DFT results

an isolated pair of neutral Sn and Lu atoms, lowest electronic state found, relative to the separate atoms by scalar-relativistic CCSD(T) (remark: not checked against measurements) -> interaction potential at an internuclear distance of 1.1 Å 174.5 eV, interaction potential at an internuclear distance of 1.2 Å 115.9 eV, interaction potential at an internuclear distance of 1.3 Å 77.27 eV, interaction potential at an internuclear distance of 1.4 Å 51.53 eV, interaction potential at an internuclear distance of 1.5 Å 34.35 eV, interaction potential at an internuclear distance of 1.6 Å 22.84 eV